Simulation summary

According to PBEsol+DMFT, a neutral F vacancy in Mn2SnF6 (space group P-31m) (27-atom cell) has a maximum PM-phase persistent d-shell moment of 4.916 μB and an instantaneous d-shell moment (maximum over sites) of 4.925 μB.
According to HSE06 hybrid DFT, Co substituting for Ni in Pd3Ni3In14 (space group R3m) (1 in 6) has a ΔE_sub of 1.35 eV.
At the HSE06 hybrid DFT level, the (10-10) surface of Ga3MnLa3Ge2 (space group P-62m) (12.4 Å film) (remark: not the ground state; doubtful) shows a work function φ of 2.57 eV.
At the HSE06 hybrid DFT level, NbTiHf2N4 (space group I-4m2) shows an electronic density of states near the Fermi level (within about 0.2 eV) of 0.353 states/eV per atom.